formula & symmetry & case & theory & remark & result \\
\hline
tetragonal Ba₂Ag₃ZnAl₄ & No. 115 & Baᵢ× defect, 30-atom cell, chemical potentials of the pure elements & r2SCAN+SOC & doubtful: it includes the strain energy of another functional's geometry & formation enthalpy 2.04 eV \\
MgBeSe2 & Cm & (010) surface, 5.8 Å film & hybrid DFT (HSE06) & - & average nearest-neighbor distance ⟨d_NN⟩ 2.270 Å; slab thickness between the outermost nuclei 4.269 Å; minimum atomic pair distance r_min 2.138 Å \\
monoclinic ordered InP₀.₆Sb₀.₄ & No. 5 & P_Sb× defect, 40-atom cell, chemical potentials of the pure elements & mBEEF & doubtful: it includes the strain energy of another functional's geometry & formation enthalpy -0.16 eV \\
CoCu2 & P-6m2 & (11-20) surface, 4.9 Å film & DFT (r2SCAN) & - & magnetization M 0.63 μB per atom \\